DFT results

Fe₂RbAs₂ (I4/mmm), (101) surface plane, slab thickness = 7.2 Å by DFT-PBEsol -> net magnetization 0.6 Bohr magnetons per atom
calcium magnesium silicide (CaMgSi) (Pnma), (010) surface plane, slab thickness = 8.8 Å by DFT-PBE -> CBM depth below vacuum 2.5 eV
GaAl₂InO₆ (R3) by DFT (LDA) -> formation energy from the elements -2.8 eV/atom
Ga (R-3m), (0001) surface, 6.1 Å film by DFT-r2SCAN -> calculated band gap Eg 0.0 eV [expt.: bulk Ga (Cmce): band gap = 0 eV (a metal, no gap)]
zinc silicon nitride (ZnSiN₂) (P3m1), (112̄0) surface plane, slab thickness = 6.2 Å by RPBE -> CBM depth below vacuum 3.7 eV
TlGeF₃ (P2₁/m), 2D sheet, 1-layer by rev-vdW-DF2 -> calculated smallest valence-to-conduction band gap at the same k-point 4.373 eV
CuAu-ordered Ga2SbAs (P-4m2), neutral Sb vacancy, 32-atom cell, from the pure elements by PET-OMat-S (machine-learned potential) -> E_form 2.2 eV
CuAlTe2 (P3m1), Cl substituting for Te (next to 3 Al and 1 Cu), 5.56% Cl by DFT-PBEsol (remark: doubtful: the moment doesn't fit the electron count, so bands are partly filled on this k-mesh) -> net magnetic moment of the simulation cell (spin only) 0.712 Bohr magnetons, largest single-site spin moment (m_max) 0.102 Bohr magnetons
NbW2MoS8 (Pmm2), neutral S vacancy (next to 2 Mo and 1 W), 24-atom cell by GFN1-xTB (tight binding) -> near-Fermi-level density of states (DOS, window half-width ≈ 0.4 eV) 0.348 states/eV per atom
chalcopyrite magnesium germanium phosphide by DFT-PBEsol -> C44 44.56 GPa, νH 0.308, polycrystalline P-wave velocity 6.021 km s⁻¹, polycrystalline transverse sound velocity 3.172 km s⁻¹, Debye temperature derived from elastic moduli 377.4 K
lithium thiogallate (LiGaS₂) (I4̄2d), point defect Br(S), site fraction 1/16 by DFT-r2SCAN (remark: doubtful: it includes the strain energy of another functional's geometry) -> ΔE_sub 1.8 eV
ceria (CeO₂) (I4₁/amd) by DFT-PBEsol -> calculated band gap Eg 1.7 eV [expt.: CeO2 (Fm-3m): band gap = 3.2 eV (bulk)]